Task: estimate the r2SCAN+rVV10 result for the Nb3B4(001) (Immm)/zinc selenide (110) (F-43m) interface.
Answer: shortest distance across 2.63 Å and interface dipole -0.32 eV

Q: What does r2SCAN+rVV10 give for the Ta3S2(010) (Aem2)/barium hydride (100) (Pnma) interface?
A: The shortest distance across is 1.81 Å and the interface dipole is 0.55 eV.